Task: estimate the rev-vdW-DF2 result for an adlayer of CO on Al/Ru-terminated RuAl(110) (1.01 nm² cell) (remark: not checked against measurements).
Answer: E_ads per adsorbate at 11.8 nm⁻² (average, negative = bound) -1.77 eV and E_ads per adsorbate at 12.8 nm⁻² (average, negative = bound) -1.62 eV